Calculated properties

Within r²SCAN, an O atom (bonded to 1 In and 2 Ga; 3.97 Å from the defect) at interstitial H (charge -1; as a hydroxyl; nearest metals Zn at 2.4 Å, Ga at 2.5 Å, In at 2.5 Å, In at 3.0 Å and Ga at 3.2 Å) in amorphous mixed oxide of indium, gallium and zinc in the atomic proportions 2:2:1 (remark: not checked against measurements; a learned potential made the glass; it may ionize in a larger cell; metals trap two of the electrons, and in HSE06 such forms are almost never as stable as charge +1; without the cell's charged background, about 0.2 eV higher per unit of positive charge; with the core hole its sign may differ) is found to have an initial-state O 1s core-level binding energy shift relative to the O average in the defect-free film of 0.32 eV and an initial-state oxygen 1s core-electron binding energy minus that of the same atom without the defect of -0.09 eV.
An In atom (neighbours O at 2.02, 2.04, 2.12 and 2.13 Å; nearest metal Ga at 3.17 Å; 2.48 Å from the defect) at an O vacancy (charge +2; the missing O was bonded to 1 In, 2 Ga and 1 Zn; nearest metals Ga at 1.9 Å, Ga at 2.0 Å, Zn at 2.1 Å, In at 2.5 Å and Zn at 3.7 Å) in low-density amorphous InGaZnO₄ (5.24 g/cm³) was studied in r²SCAN ΔSCF (remark: not checked against measurements; a learned potential made the glass; includes a lasting rearrangement of the glass; without the cell's charged background, about 0.2 eV higher per unit of positive charge), where its In 3d core-level shift (CLS) from the mean In binding energy in the pristine film equals 0.57 eV.
Interstitial C in alpha-quartz SiO2 (P3221) (net spin 0 μB at charge +2 and 1 μB at charge +1) was studied in HISS (remark: the same atoms are lower as another defect; one charge is never the lowest (negative U)), where its ΔQ in the one-dimensional configuration coordinate diagram (+2/+1) equals 9.16 amu^½ Å and its ΔR_max between charge states +2 and +1 equals 1.16 Å.
Within RPBE//rev-vdW-DF2, the reaction Al(N(CH3)2)(EtCp)* → Al(EtCp)* + N(CH3)2* on Al/Ni-terminated NiAl(110) is found to have a reaction barrier measured from the adsorbed reactant of 0.58 eV.
HfO₂, polar orthorhombic phase (Pca21) ((011) film, +3% biaxial strain, homogeneous switching via the tetragonal phase) was studied in LDA (remark: the same calculation in r2SCAN+rVV10 missed its lab check; the tetragonal structure is distorted; real films switch at far lower fields), where its homogeneous-switching coercive field from the path's steepest slope, forward equals 14.1 MV/cm and its intrinsic switching field from the maximum slope of the energy path, backward equals 14.4 MV/cm.
the gas-phase reaction [InMe2Et]2 → 2 InMe2Et was studied in PBE0-D3(BJ), where its ΔH_diss at 298 K equals 39.5 kJ mol⁻¹ and its entropy of reaction, ΔS_rxn (T = 298 K, P = 1 bar) equals 231 J/(mol K).
The point defect Alᵢ in beta-silicon nitride (optimal growth conditions for doping, Al at -1.02 eV on a chemical-potential scale where the pure element is 0) was studied in r²SCAN with HSE06 band edges (remark: a lower state may be missing; an unsure finite-size correction; not checked against measurements), where its E_form at the VBM (q = +3) equals -0.78 eV, its E_form at the VBM (q = -4) equals 25.21 eV and its E_form at the VBM (q = -5) equals 30.76 eV.
the gas-phase dissociative electron attachment e⁻ + Si(O)MeF → Si(O)Me + F⁻ was studied in r²SCAN-D4//ωB97X-D3(BJ) (remark: not checked against measurements), where its minimum energy thermochemically required for the reaction at 0 K equals 3.00 eV.
W interstitial in a-Ta₅₀Si₂₀N₃₀ (geometry-optimized from the largest cavities, site average) was studied in RPBE on r²SCAN geometries (remark: the same calculation in r2SCAN missed its lab check; a learned potential made the glass; the glass settled further at some sites; single hops understate the barrier to diffusion), where its energy barrier of the most facile single hop equals 1.44 eV and its solution energy at the transition state of the lowest-barrier hop (bulk W reference) equals 2.41 eV.
an extra Ti atom at an interstitial site inside free-standing monolayer InSe was studied in r²SCAN+rVV10 (remark: such values missed their lab check), where its (+2/+1) defect level above the top of the valence band equals 0.04 eV, its (+2/+1) defect level below the bottom of the conduction band equals 2.03 eV and its (+2/+1) charge transition level relative to the vacuum level equals -6.22 eV.
Within HSE06 on r²SCAN geometries, an O atom (bonded to 2 In and 2 Zn; 3.24 Å from the defect) at an O vacancy holding one H (charge +1; as H on metal; the missing O was bonded to 1 In, 2 Ga and 1 Zn; nearest metals Ga at 1.8 Å, Zn at 2.0 Å, Ga at 2.3 Å, In at 2.6 Å and In at 3.3 Å) in amorphous mixed oxide of indium, gallium and zinc in the atomic proportions 2:1:3 (remark: such values missed their lab check; a learned potential made the glass) is found to have a NQCC C_Q for ¹⁷O of -1.91 MHz.
Within r²SCAN+rVV10, the reaction RuCp2 → C10H9Ru* + H* (by C-H scission, with the H going to the surface's N; RuCp2 = bis(cyclopentadienyl)ruthenium) at a full inhibitor layer of acetic acid (bound by AcOH → C2H3O2* + ½ H2; 5.6 per nm²), less one molecule per cell, on TiN(100) (clean surface) (surface cell area 1.78 nm²) is found to have a net Bader charge of the reacting Ti atom at the TS of 1.92 e, a net Bader charge of the reacting N atom at the TS of -1.71 e, a net Bader charge of the reacting C atom at the TS of -0.47 e and a net Bader charge of the reacting H atom at the TS of 0.37 e.
A C atom (bonded to H, 2 C and Mg; one of 5 alike) of intact adsorbed MgCp2 on bare NiSi(010), in the setting Pnma, whose b is the shortest axis (coverage 0.89 per nm²) was studied in r²SCAN on r²SCAN+rVV10 geometries (remark: the thin slab distorts; the surface is metastable, as it has a lower form; partly dissociated, with a bond stretched by over 18%; at best metastable, as a reacted form is lower), where its net Bader charge of the carbon atom in the ground state equals -0.25 e and its CLS_max − CLS_min for C 1s over like atoms (initial state) equals 0.11 eV.
a free-standing (010) film of 6 cation layers cut from monoclinic (P21/c) Hf0.5Zr0.5O2 (Hf and Zr in alternate planes, with 4 H2O taken up on each face per 27 Å² cell) was studied in r²SCAN+rVV10 (remark: not checked against measurements; some molecules are loosely bound and turn easily; sensitive to the arrangement of H), where its average bond length of 3-fold coordinated O at the surface with the lower vacuum level equals 2.10 Å, its average Bader charge QB of oxygen with 3 neighbouring cations at the face where the vacuum level is lower equals -1.31 e, its average bond length of OH bonded to 1 cation on the surface with the lower vacuum level equals 2.06 Å, its mean net charge per OH from Bader analysis (bound to 1 cation, lower-vacuum-level face) equals -0.67 e, its average bond length of OH bonded to 2 cations on the surface with the lower vacuum level equals 2.14 Å and its average Bader charge of OH bonded to 2 cations on the surface with the lower vacuum level equals -0.68 e.
Within r²SCAN, substitutional B on the In site at the (101̄0) IDB* in indium nitride (InN) (#186) (charge state 0) (remark: not checked against measurements) is found to have a ΔE_seg (site adjacent to the fault plane, nearest position, negative = segregation favored) of -0.222 eV.
Cl at a vacancy trap site in tungsten (W) (#229) (exposed to Cl₂ gas at 1 bar, equilibrium vacancy population, compound formation suppressed) was studied in r²SCAN (remark: not checked against measurements), where its log10 of the chlorine solubility (atoms per host atom) at 100 °C equals -64.9, its log10 of the chlorine solubility (atoms per host atom) at 400 °C equals -37.5 and its log10 of the chlorine solubility (atoms per host atom) at 800 °C equals -24.8.
a single Pt adatom on Ir(111) was studied in r²SCAN+rVV10 (remark: this method missed its lab check on barriers), where its hopping diffusion barrier E_hop along the lowest-barrier direction equals 0.287 eV.
Within RPBE, interfacial In at coincident Cu(111)/Ru(0001) (1 solute per 0.72 nm², 13:12 surface unit cell match, twist angle 16.1°, Ru strain -2.7% and -2.7%) (remark: the same calculation in r2SCAN missed its lab check; an idealized interface, with no sites tried inside the Ru; the conductor would break within itself first) is found to have a Rice-Wang change in work of separation per solute atom, solute on the Cu fracture surface (negative if embrittling) of -0.67 eV.
Within r²SCAN, an O atom (bonded to 3 In and 1 Zn; 3.35 Å from the defect) at an O vacancy (charge +2; the missing O was bonded to 2 In and 2 Zn; nearest metals Zn at 2.4 Å, In at 2.4 Å, In at 2.4 Å, Zn at 2.9 Å and Zn at 3.4 Å) in amorphous mixed oxide of indium, gallium and zinc in the atomic proportions 1:1:4 (remark: not checked against measurements; a learned potential made the glass; without the cell's charged background, about 0.2 eV higher per unit of positive charge; with the core hole its sign may differ) is found to have an initial-state O 1s core-level binding energy shift relative to the O average in the defect-free film of -0.06 eV and an initial-state oxygen 1s core-electron binding energy minus that of the same atom without the defect of 0.25 eV.
Within RPA+rSE@PBEsol//r²SCAN+rVV10, MeOH adsorbed on fluorinated α-Al2O3(0001), with 15.3 bridging F per nm² (molecularly adsorbed at 0.73 per nm²) (remark: not checked against measurements) is found to have an adsorption energy (negative if bound) of -0.22 eV.
Within GGA-PBEsol, the point defect Au_Al in L12 scandium trialuminide (#221) (remark: not checked against measurements) is found to have a lowest principal value of the force dipole tensor (positive when it dilates the crystal) of -1.4 eV, a middle principal value of the elastic dipole tensor Pij (positive = expands the crystal) of 1.1 eV and a largest principal value of the elastic dipole tensor (positive for lattice expansion) of 1.1 eV.
Within optB88-vdW on rev-vdW-DF2 geometries, an ordered monolayer of the phosphonic acid C11H23O3P (R-PO(OH)2 → RPO3H* + ½ H2, R = undec-10-enyl) on unmodified cobalt (0001) (3.81 molecules/nm², 1 per cell) (remark: not checked against measurements; uncertain by about 0.2 μB) is found to have a Δμ_spin of the ferromagnetic slab (coated − uncoated) of 0.1 μB per molecule.
Within B3LYP-D4/C-PCM with no outer waters, the [Si(C₆H₆O₇)(OH)₃]⁻ anion in water (trigonal bipyramidal, singlet, ligand bound by 1 alcohol O and 1 carboxyl O, protonated at carboxyl O ×2; ligand, in any protonation state: citrate) is found to have a bond length from Si to the ligand's alcohol O of 1.710 Å, a Si–O(carboxyl) bond length of 1.881 Å, a d_min(Si–OH) of 1.669 Å and a greatest silicon–oxygen distance to coordinated OH⁻ of 1.718 Å.
Within RPBE on rescaled rev-vdW-DF2 geometries, Cu-substituted Mo(100) (one host atom replaced in the top layer) (remark: the same calculation in rev-vdW-DF2 missed its lab check on pure metals; run without spin, though it may be magnetic) is found to have an energy to replace one molybdenum atom with copper using the elemental solids as reservoirs of -0.61 eV and an energy of the impurity at this site relative to the same kind of site 4.6 Å deep (negative means more stable here) of -1.88 eV.
A (101)-oriented surface of niobium trialuminide (NbAl₃) (#139) (outer planes as cut: Al/Nb/Al/Al at depths of 0.0/0.9/1.8/2.6 Å, axes: 3.8 × 3.8 × 8.6 Å) was studied in r²SCAN+rVV10//rev-vdW-DF2 (remark: not checked against measurements), where its electron work function equals 4.5 eV.
O on N's site in BN (F-43m) (net spin 0 μB at charge +1 and 1 μB at charge 0) was studied in HISS (remark: one charge is never the lowest (negative U); such values missed their lab check), where its energy released on relaxing charge state +1 from the equilibrium geometry of charge state 0 to its own equals 1.18 eV, its electron–phonon coupling strength (Huang–Rhys factor) in charge state +1, from the geometry of charge state 0 equals 14, its effective phonon energy ħΩ in charge state +1, along the +1/0 configuration coordinate equals 76 meV, its effective phonon energy ħΩ in charge state 0, along the +1/0 configuration coordinate equals 70 meV and its free-to-bound emission linewidth at 0 K (hole capture in charge state 0) equals 0.62 eV.
Within transition-state theory on rev-vdW-DF2//r²SCAN+rVV10, acetylacetone (enol) adsorbed on amorphous MoO₃ with 4.1 × 10¹⁴ OH/cm² (model of Mo native oxide) (surface cell area 1.46 nm², p = 10 Pa) (remark: not checked against measurements; a structure isn't fully relaxed; one patch of a glass that a learned potential made) is found to have a common logarithm of the fraction of sites occupied by the intact molecule at equilibrium at 250 °C, disregarding reactions of -7.1.
As on Zn's site in ZnTe (F-43m) was studied in DD-RSH-CAM, where its free-to-bound emission linewidth at 300 K (hole capture in charge state 0) equals 0.46 eV.
the gas-phase reaction Co(iPr-amd)2 → Co(iPr-amd)(CH3) + CH3CH(CH3)NCNCH(CH3)CH3 (iPr-amd: N,N'-diisopropylacetamidinate) was studied in transition-state theory on PBE0-D3(BJ) with Lindemann falloff (remark: the same calculation in ωB97M-V missed its lab check on main-group rates; the saddle lies below the separated products; a bond opens before this saddle, over an unknown barrier), where its log10 of the upper limit to the rate constant in s⁻¹ at 300 °C in 100 Pa of N₂ equals -7.7.
An unsupported 1.77-nm-thick nanosheet with (001) faces, made of niobium arsenide (NbAs) (#109) (12 atomic layers thick, inequivalent surfaces, Nb-terminated top covered by an ordered oxygen overlayer at 8.3 atoms nm⁻²) was studied in RPBE on rescaled r²SCAN geometries (remark: this method missed its lab check on elements' work functions), where its (Φ_top + Φ_bottom)/2 equals 5.03 eV.
Within optB88-vdW//rev-vdW-DF2, the dissociation of adsorbed Ta(HBr)NBr₃ to adsorbed TaNBr₃ and HBr on N-terminated ε-TaN(101̄1) (remark: this method puts whole depositions too far uphill) is found to have an energy of reaction with all species adsorbed separately of -1.00 eV.
a single aluminum atom adsorbed on the La-terminated (331) facet of Al₂La in the C15 phase (ideal bulk truncation, energetically most favorable termination) was studied in r²SCAN + transition-state theory with r²SCAN vibrations (remark: this method missed its lab check on pure metals' adatoms; uses lower magnetic states in which it wasn't relaxed; this ideal face wouldn't be stable in equilibrium), where its log10 D of the defect itself, not weighted by its concentration, in cm²/s at 300 °C along [1̄10] equals -8.6.